DFT results

Formula & Space group & Theory & Remark & Electron effective mass [m₀] \\
\hline
YNbN$_{2}$O & Pmc2$_{1}$ & rMGGAC & doubtful & 1.12 \\
Na2LaSbTe3S & Pm & r2SCAN+D3(BJ)-ATM & - & 0.28 \\
MnAgBr3 & C2/m & HISS & - & 0.30 \\
Mg$_{2}$Al$_{2}$Se$_{3}$Te$_{2}$ & P$\bar{3}$m1 & r2SCAN+D4 & - & 0.32 \\
Cd$_{4}$HgS$_{4}$Te & Cm & DFT (r2SCAN) & - & 0.10 \\
Cs2MgMnF6 & P4/mmm & DFT (PBEsol) & doubtful & 4.18 \\
PbSn$_{3}$SeS$_{3}$ & Cm & rev-vdW-DF2 & - & 0.22 \\
Ba$_{3}$In$_{2}$O$_{4}$S$_{2}$ & I4/mmm & DFT (PBEsol) & - & 0.17 \\